Calculated properties

PBEsol ΔSCF on HSE06 geometries run on amorphous HfO2 on amorphous Al2O3, Hf atom (bonded to 6 O at 1.99 to 2.71 Å; 2.2 Å from the defect's centre; 0.7 Å into the amorphous HfO2 from the interface) at an O vacancy (charge +2; 0.3 Å into the amorphous Al2O3 from the interface) in a stack (remark: atoms' shifts narrowly missed their lab check; one small model of the interface; includes a wider rearrangement of the stack; atoms move off their sites; the defect has rebonded away from its first site; the frozen core made Hf's shifts 21% too large in test molecules) finished: final-state (screening) part of the Hf 4f shift (relative to the mean line inside the amorphous HfO2 without the defect) = 0.14 eV